First-principles data

Calculations on CoOPtSe in R3m with GGA-PBE (remark: doubtful) yield a DOS near E$_F$ (about ±0.2 eV) of 0.468 states/eV per atom.
With GGA-PBE, we obtain for v$_{\mathrm{Si}}^{0}$ (next to 3 Ge and 1 Si) in GeSi$_3$ in P3m1 (36-atom supercell) a calculated highest occupied to lowest unoccupied eigenvalue gap of 0.000 eV.